First-principles data

Calculations on monoclinic FeP3O11(11-1) surface (C2/c) (terminated by O over a half layer of O, O, P, a half layer of O, O, O and P) with r²SCAN+U yield a surface energy of 0.34 J/m2.

With DFT (r2SCAN), we obtain for tetragonal Zn2MgCa5(101) surface (I4/mcm) (terminated by a half layer of Ca over Ca and Zn) a surface energy of 0.69 J/m2.

With DFT (r2SCAN), we obtain for orthorhombic barium zinc fluoride(110) surface (Cmc21) (terminated by F over Zn) a surface energy of 0.56 J/m2.

Calculations on monoclinic BiY5Te5(010) surface (C2/m) (terminated by BiY5Te5 over BiY5Te5) with r²SCAN+rVV10 yield a surface energy of 0.53 J/m2.

Calculations on the (110) surface of LaPtO3 (Pbcm) (ending in 2 O over La) with DFT (r2SCAN) yield a surface energy of 0.90 J/m2.

Calculations on ZrCuSiAs-type MnLaAsO(102) surface (terminated by MnO over As) with DFT (r2SCAN) yield a surface energy of 0.81 J/m2.

With DFT (r2SCAN), we obtain for tetragonal lanthanum copper oxysulfide(100) surface (P4/nmm) (terminated by LaCuOS over LaCuOS) a surface energy of 0.83 J/m2.

Calculations on rhombohedral SnNiF6(01-12) surface (R-3) (terminated by a half layer of F over 2 F and NiSn) with r²SCAN+U yield a surface energy of 0.49 J/m2.

Calculations on monoclinic SrVP2O8(101) surface (C2/m) (terminated by 2 O over 2 O and P) with r²SCAN+U yield a surface energy of 0.72 J/m2.

With r²SCAN+rVV10, we obtain for tetragonal Ga4InCuSe8(103) surface (P-42m) (terminated by a half layer of CuIn over 2 Se) a surface energy of 0.67 J/m2.

With DFT (r2SCAN), we obtain for monoclinic Al2Ca3N4(101) surface (C2/c) (terminated by Al over N) a surface energy of 1.17 J/m2.

With DFT (r2SCAN), we obtain for tetragonal CuSrF4(112) surface (I4/mcm) (terminated by F over 2 F, F and Sr2Cu2) a surface energy of 0.65 J/m2.